Computed values

monoclinic La₂IrAu [P2₁/m] by DFT (r2SCAN) -> states at the Fermi level 0.69 per eV per atom
hexagonal ScPdGe [P6̄2m] by DFT (r2SCAN) -> states at the Fermi level 0.59 per eV per atom
orthorhombic La₃Cu₄Zn₄ [Immm] by DFT (r2SCAN) -> states at the Fermi level 0.61 per eV per atom
Fe2Pd9Zn [P4/mmm] by DFT (r2SCAN) -> states at the Fermi level 0.70 per eV per atom
orthorhombic MgPd₁₄Ag [Amm2] by DFT (r2SCAN) -> states at the Fermi level 1.05 per eV per atom
tetragonal Pt₅SiSb [P4/mmm] by DFT (r2SCAN) -> states at the Fermi level 0.43 per eV per atom
Mn3Zn22 [C2/m] by DFT (r2SCAN) -> states at the Fermi level 0.25 per eV per atom
Ba3Ta4MoO15 [P4/mbm] by r2SCAN+U -> states at the Fermi level 0.025 per eV per atom
triclinic Ta₂Nb₆W [P1̄] by DFT (r2SCAN) -> states at the Fermi level 1.17 per eV per atom
Pt4Ag7 [Cm] by DFT (r2SCAN) -> states at the Fermi level 0.38 per eV per atom
CsRb2Ag2Cl7 [I4/mmm] by r2SCAN+rVV10 -> states at the Fermi level 0.18 per eV per atom
orthorhombic Mg₂NiIn₃ [Cmcm] by DFT (r2SCAN) -> states at the Fermi level 0.23 per eV per atom